Formula	Space group	Method	Remark	Formation energy [eV/atom]	experimental value
LiGaGe-type lithium zinc antimonide	-	PET-OMat-S (machine-learned potential)	-	-0.37	-
NaBaHgBi	F-43m	WC	-	-0.64	-
Cs2RbIr3S6	Cm	PET-MAD-S 1.6 (machine-learned potential)	-	-0.82	-
Ta<sub>4</sub>MnCo	No. 97	r²SCAN	-	-0.02	-
Sr2Pt3Sn	R-3m	GGA-PBEsol	-	-0.82	-
NaMgRhH<sub>6</sub>	No. 216	mBEEF	-	-0.35	-
BaN<sub>6</sub> (barium diazide)	No. 70	r²SCAN	-	-0.23	BaN6 (P21/m): formation enthalpy = -5.3 kcal/mol
Na2Pd3O4	Immm	MS1	doubtful: the cell isn't fully relaxed	-0.99	-